Simulation summary

r2SCAN meta-GGA predicts that MgZrF6 [P312] has a formation energy of -3.8 eV/atom.
r2SCAN meta-GGA predicts that orthorhombic Zr3GeSi [Cmmm] has a formation energy of -0.9 eV/atom.
r²SCAN+rVV10 gives Si2Se [Cmcm] a formation energy of -0.2 eV/atom.
r2SCAN meta-GGA gives orthorhombic CaAg10Al2 [Immm] a formation energy of -0.1 eV/atom.
r²SCANh gives Pb4SnTe5 [R-3m] a formation energy of -0.5 eV/atom.
r2SCAN meta-GGA predicts that monoclinic Sc3Te2S2 [C2/m] has a formation energy of -1.8 eV/atom.
r2SCAN meta-GGA predicts that orthorhombic YRhGa3Ge [Cmcm] has a formation energy of -0.6 eV/atom.
rev-vdW-DF2 gives rhombohedral Ge2Se3 [R-3m] a formation energy of -0.2 eV/atom.
r²SCAN+rVV10 gives orthorhombic La3GaO6 [Cmc21] a formation energy of -3.4 eV/atom.
HSE06+D3 predicts that ilmenite-type zinc metatitanate [R-3] has a formation energy of -2.5 eV/atom. Experiment gives it a formation enthalpy of -309.1 kcal/mol (298 K).
r2SCAN meta-GGA gives orthorhombic Pu4C2Cl5 [Immm] a formation energy of -1.7 eV/atom.
r2SCAN meta-GGA gives monoclinic YTa3O9 [P21/m] a formation energy of -3.3 eV/atom.
r2SCAN meta-GGA gives tetragonal CaCo2As2 [I4/mmm] a formation energy of -0.6 eV/atom.
r2SCAN meta-GGA gives tetragonal Sr5Ni2Sb [I4/mcm] a formation energy of -0.3 eV/atom.
r2SCAN meta-GGA predicts that double perovskite Sr2LuRuO6 has a formation energy of -2.7 eV/atom.
r2SCAN meta-GGA predicts that Sc4FeAl3 [P4/mmm] has a formation energy of -0.4 eV/atom.
r²SCANh predicts that NaBaSbSe3 [P21/c] has a formation energy of -1.3 eV/atom.
r²SCAN+rVV10 gives orthorhombic ZnAlON [Pmc21] a formation energy of -1.7 eV/atom.
r²SCAN+rVV10 predicts that tetragonal Sc4IrIn3 [P4/mmm] has a formation energy of -0.7 eV/atom.
r2SCAN meta-GGA predicts that Ti5Si2N3 [R-3m] has a formation energy of -1.4 eV/atom.
HSE06 hybrid DFT gives tetragonal CdGaAlSe4 [I-4] a formation energy of -0.9 eV/atom.
r²SCAN+D4 gives zircon-type lutetium vanadate a formation energy of -3.3 eV/atom.
r²SCAN+rVV10 gives orthorhombic In3PTe3 [Pmn21] a formation energy of -0.4 eV/atom.
r2SCAN meta-GGA gives CsBiO2 [C2/c] a formation energy of -1.5 eV/atom.
HSE06+D3 gives tetragonal AgInGeSe4 [I-4] a formation energy of -0.4 eV/atom.
r2SCAN meta-GGA predicts that triclinic TiGe4O10 [P-1] has a formation energy of -2.1 eV/atom.
PBE0 gives Dy2O3 [P-3m1] a formation energy of -3.7 eV/atom. Measurements on Dy2O3 (Ia-3) find a formation enthalpy of -446.8 kcal/mol (298 K).
r2SCAN meta-GGA predicts that tetragonal Li4ThGe2 [P42/mnm] has a formation energy of -0.5 eV/atom.
r²SCAN+rVV10 predicts that orthorhombic MgGa2SiN4 [Pmn21] has a formation energy of -1.1 eV/atom.
r2SCAN meta-GGA predicts that tetragonal Al2GeO5 [I41/amd] has a formation energy of -2.7 eV/atom.
r2SCAN meta-GGA predicts that orthorhombic Sc3Co2Si3 [Cmcm] has a formation energy of -0.8 eV/atom.
r2SCAN meta-GGA predicts that Cd5ZnO6 [C2/m] has a formation energy of -1.3 eV/atom.